| crystal | space group | functional | result |
|---|---|---|---|
| Cs2Mg3SiAs4 | C222 | r²SCAN+rVV10 | m<sub>h</sub>* along b 0.64 m0; a-axis hole effective mass 0.99 m0; c-axis hole effective mass 1.8 m0 |
| SnZrS<sub>4</sub> | #12 | r²SCAN+rVV10 | elastic constant C<sub>44</sub> 32.0 GPa; elastic constant C<sub>55</sub> 22.0 GPa; elastic constant C<sub>66</sub> 17.3 GPa; elastic constant C<sub>15</sub> -5.6 GPa; elastic constant C<sub>25</sub> -9.8 GPa; elastic constant C<sub>35</sub> -26.9 GPa |
| Ag<sub>2</sub>RhBa<sub>2</sub> | #12 | r2SCAN | ε<sub>2</sub>^inter(0.5 eV) 30; ε<sub>2</sub>^inter(0.75 eV) 25; ε<sub>2</sub>^inter(1 eV) 20; ε<sub>2</sub>^inter(1.25 eV) 17; ε<sub>2</sub>^inter(1.5 eV) 17; ε<sub>2</sub>^inter(2 eV) 13 |
| TaTiN | #156 | r2SCAN | ε<sub>2</sub>^inter(0.5 eV) 47; ε<sub>2</sub>^inter(0.75 eV) 46; ε<sub>2</sub>^inter(1 eV) 40; ε<sub>2</sub>^inter(1.25 eV) 30; ε<sub>2</sub>^inter(1.5 eV) 25; ε<sub>2</sub>^inter(2 eV) 21 |
| In<sub>2</sub>Ag<sub>5</sub> | #15 | r2SCAN | mean atomic volume 18.8 A^3/atom |
| ZnCuTi | #187 | r2SCAN | Bader volume averaged over Ti sites 11.2 Å3; Bader volume averaged over Cu sites 15.1 Å3; Bader volume averaged over Zn sites 15.1 Å3 |
| AlY<sub>2</sub>S | #63 | r2SCAN | ΔH<sub>f</sub> -1.38 eV/atom |
| YNi2Sn | Fm-3m | r2SCAN | ε′(633 nm) -4.7; imaginary part of the dielectric function at 633 nm 16 |
| LaIBrF | #160 | HSE06 | calculated smallest valence-to-conduction band separation at the same k-point 4.04 eV; calculated E<sub>gap</sub> with SO coupling 3.64 eV; calculated smallest same-k valence-to-conduction gap with SOC 3.69 eV |
| Ir<sub>2</sub>BaF<sub>12</sub> | #2 | r²SCAN+rVV10 shifted to the HSE06 gap | calculated absorption onset relative to the band gap 0.02 eV; direct-transition absorption onset at α = 10 × 10⁴ cm⁻¹ 2.09 eV; direct-transition absorption coefficient α(589 nm) 14 per μm; theoretical maximum power conversion efficiency of a 0.5 μm thick solar cell from direct absorption 11.4 % |
| Zr<sub>4</sub>AmLa<sub>3</sub>O<sub>14</sub> | #166 | r2SCAN | effective DOS N<sub>v</sub> (T = 300 K) 1.1e+21 cm⁻³; energy offset ΔE to the next same-spin valence band 0.18 eV; energy separation between the spin-up and spin-down valence-band maxima 1.89 eV |
| AuSiTe | #12 | r²SCAN+rVV10 | volume-normalized absorption cross section of a small nanosphere in water (400–700 nm) 11 μm²/μm³; volume-normalized absorption cross section of a small nanosphere in water (700–1350 nm) 2.7 μm²/μm³ |